First-principles data

Calculations on lone bismuth adatom on suspended monolayer 1H-TaS₂ with a tantalum monovacancy with rev-vdW-DF2 (remark: not checked against measurements; leaving the opening costs more) yield a barrier to pass through the sheet from where it lands of 1.07 eV.
Calculations on one Ag atom on a substrate-free 1H-MoS₂ single layer with an isolated S vacancy in the upper atomic plane of S with rev-vdW-DF2 on r²SCAN+rVV10 geometries (remark: not checked against measurements) yield a barrier to pass through the sheet from where it lands (from above) of 6.09 eV and a barrier to pass through the sheet from where it lands (from below) of 4.66 eV.
With HSE06+rVV10 on r²SCAN+rVV10 geometries, we obtain for single Ir atom on freestanding 1H-MoSe₂ monolayer with two adjacent Se column vacancies (four Se atoms missing) (remark: not checked against measurements; leaving the opening costs more) a barrier to pass through the sheet from where it lands of 0.64 eV.
With r²SCAN+rVV10, we obtain for Sn adatom on a free-standing graphene monolayer with one missing C atom (remark: not checked against measurements) a barrier to pass through the sheet from where it lands of 4.48 eV.
With r²SCAN+rVV10 on rev-vdW-DF2 geometries, we obtain for one Cd atom on free-standing pristine monolayer 1H-TaS2 (remark: not checked against measurements; noisy, as this method makes the sheet falsely magnetic) a barrier to pass through the sheet from where it lands of 4.41 eV.
Calculations on an Al atom adsorbed on divacancy-defective free-standing graphene with rev-vdW-DF2 on r²SCAN+rVV10 geometries (remark: not checked against measurements; a trap on the path costs more to leave; leaving the opening costs more) yield a barrier to pass through the sheet from where it lands of 0.44 eV.
With rev-vdW-DF2 on r²SCAN+rVV10 geometries, we obtain for one Pt atom on free-standing graphene with a single C vacancy under 6% biaxial tensile strain (remark: not checked against measurements; leaving the opening costs more) a barrier to pass through the sheet from where it lands of 1.02 eV.
With rev-vdW-DF2 on r²SCAN+rVV10 geometries, we obtain for one Mo adatom on free-standing monolayer 1T-PtSe₂ with one Pt vacancy (remark: not checked against measurements; a trap on the path costs more to leave; leaving the opening costs more) a barrier to pass through the sheet from where it lands (from above) of 0.15 eV and a barrier to pass through the sheet from where it lands (from below) of 3.02 eV.
Calculations on one Ir atom on free-standing pristine graphene, at 2% biaxial tension with RPBE on r²SCAN+rVV10 geometries (remark: not checked against measurements) yield a barrier to pass through the sheet from where it lands of 6.69 eV.
With r²SCAN+rVV10, we obtain for Ga single atom on pristine 1T-phase TiS₂ monolayer, free-standing (remark: not checked against measurements) a barrier to pass through the sheet from where it lands of 3.23 eV.
With r²SCAN+rVV10, we obtain for single Zr atom on freestanding 1H-phase MoSe₂ monolayer with two Se vacancies on opposite faces at nearest sites (remark: not checked against measurements; leaving the opening costs more) a barrier to pass through the sheet from where it lands of 2.34 eV.
With RPBE on r²SCAN+rVV10 geometries, we obtain for one V atom on free-standing graphene with a 555-777 divacancy (remark: not checked against measurements; assumes that the spin changes freely) a barrier to pass through the sheet from where it lands of 3.12 eV.
With r²SCAN+rVV10, we obtain for one Mo atom on free-standing monolayer GaSe with one Se vacancy in the upper face (remark: not checked against measurements; the top is a crossing of two electronic states; a trap on the path costs more to leave; from below, a trap on the path costs more to leave; leaving the opening costs more) a barrier to pass through the sheet from where it lands (from above) of 1.98 eV and a barrier to pass through the sheet from where it lands (from below) of 0.30 eV.
With HSE06+rVV10 on r²SCAN+rVV10 geometries, we obtain for a single Pt adatom on suspended single-layer 1H-MoS₂ in which one vertical S pair is replaced by O (remark: not checked against measurements) a barrier to pass through the sheet from where it lands of 3.22 eV.
Calculations on one Ta atom on free-standing monolayer 1H-MoS2 with two neighbouring S vacancies in the upper face with HSE06+rVV10 on r²SCAN+rVV10 geometries (remark: not checked against measurements; from below, a trap on the path costs more to leave; leaving the opening costs more; this method shows no barrier at that structure) yield a barrier to pass through the sheet from where it lands (from below) of -0.12 eV.
With r²SCAN+rVV10, we obtain for single hafnium adatom on suspended monolayer InSe without defects (remark: not checked against measurements; the atom pulls one of the sheet's from its place) a barrier to pass through the sheet from where it lands of 1.27 eV.
Calculations on one F atom on free-standing monolayer 1H-MoS2 with O in place of one S of the upper face with r²SCAN+rVV10 (remark: r2SCAN+rVV10 missed the one such barrier measured; the atom probably desorbs more easily than it passes) yield a barrier to pass through the sheet from where it lands (from above) of 3.12 eV and a barrier to pass through the sheet from where it lands (from below) of 3.11 eV.
With r²SCAN+rVV10, we obtain for Ti single atom on pristine 1T-phase HfS₂ monolayer, free-standing (remark: not checked against measurements; assumes that the spin changes freely) a barrier to pass through the sheet from where it lands of 3.31 eV.
Calculations on one Mg atom on a substrate-free 1H-NbS₂ single layer with an isolated S vacancy in the upper atomic plane of S with rev-vdW-DF2 (remark: not checked against measurements) yield a barrier to pass through the sheet from where it lands (from above) of 2.32 eV and a barrier to pass through the sheet from where it lands (from below) of 2.32 eV.
With r²SCAN+rVV10, we obtain for an isolated Na atom on suspended defect-free graphene, strained 6% biaxially in tension (remark: not checked against measurements) a barrier to pass through the sheet from where it lands of 10.86 eV.
With r²SCAN+rVV10, we obtain for one Ni atom on free-standing graphene with a single C vacancy, at 4% biaxial tension (remark: not checked against measurements; leaving the opening costs more) a barrier to pass through the sheet from where it lands of 1.10 eV.
Calculations on isolated Au atom on free-standing monolayer 1H-MoS₂ with one Re-for-Mo substitution with RPBE on r²SCAN+rVV10 geometries (remark: not checked against measurements) yield a barrier to pass through the sheet from where it lands of 6.20 eV.
Calculations on isolated Pt atom on free-standing monolayer h-BN with a four-atom hole (one N and its 3 neighbours) passivated by one H on each of its 6 rim atoms with r²SCAN+rVV10 (remark: not checked against measurements) yield a barrier to pass through the sheet from where it lands of 1.10 eV.
Calculations on lone Cd atom on a substrate-free pristine 1H-WSe₂ single layer with HSE06+rVV10 on r²SCAN+rVV10 geometries (remark: not checked against measurements) yield a barrier to pass through the sheet from where it lands of 5.74 eV.
Calculations on Ta single atom on pristine 1T-phase ZrS₂ monolayer, free-standing with rev-vdW-DF2 on r²SCAN+rVV10 geometries (remark: not checked against measurements) yield a barrier to pass through the sheet from where it lands of 1.73 eV.
With rev-vdW-DF2 on r²SCAN+rVV10 geometries, we obtain for Na single atom on pristine 1T-phase SnS₂ monolayer, free-standing (remark: not checked against measurements) a barrier to pass through the sheet from where it lands of 3.55 eV.
With HSE06+rVV10 on r²SCAN+rVV10 geometries, we obtain for a single Pd atom on unsupported pristine trigonal-prismatic (1H) monolayer WSe₂ at 4% equibiaxial tensile strain (remark: not checked against measurements) a barrier to pass through the sheet from where it lands of 2.27 eV.
With RPBE on r²SCAN+rVV10 geometries, we obtain for single Fe atom on free-standing monolayer 1H-WSe₂ with a V_WSe3 vacancy complex (one W and three neighbouring Se, cut from the upper face) (remark: not checked against measurements; the top is a crossing of two electronic states; assumes that the spin changes freely; leaving the opening costs more) a barrier to pass through the sheet from where it lands (from above) of 0.15 eV and a barrier to pass through the sheet from where it lands (from below) of 0.13 eV.
With rev-vdW-DF2 on r²SCAN+rVV10 geometries, we obtain for lone Ti atom on a substrate-free pristine 1H-WSe₂ single layer (remark: not checked against measurements; a trap on the path costs more to leave; the highest hop lies on one face, not in the crossing; assumes that the spin changes freely) a barrier to pass through the sheet from where it lands of 0.41 eV.
With RPBE on r²SCAN+rVV10 geometries, we obtain for isolated Li atom on free-standing monolayer 1H-MoS₂ with one Nb-for-Mo substitution (remark: not checked against measurements) a barrier to pass through the sheet from where it lands of 5.56 eV.
With RPBE on r²SCAN+rVV10 geometries, we obtain for single Bi atom on freestanding graphene containing a V6 pore (one missing hexagon) (remark: not checked against measurements; the top is a crossing of two electronic states; assumes that the spin changes freely; leaving the opening costs more) a barrier to pass through the sheet from where it lands of 0.52 eV.
Calculations on one Zr atom on free-standing nanoporous graphene with a pore made by removing one carbon hexagon, its 6 rim atoms replaced by N with r²SCAN+rVV10 (remark: not checked against measurements; the atom falls into the opening, which then holds it; leaving the opening costs more) yield a barrier to pass through the sheet from where it lands of 0.00 eV.